crystal	symmetry	theory	Wannier–Mott exciton Rydberg energy Ry* [eV]	exciton radius in the hydrogenic Wannier-Mott model [Å]
CuMgInTe₃	C222₁	the Wannier-Mott model (on r²SCAN's masses and permittivity)	0.016	54.0
orthorhombic BaSi2	Pnma	the Wannier-Mott model (on r²SCAN's masses and permittivity)	0.046	15.3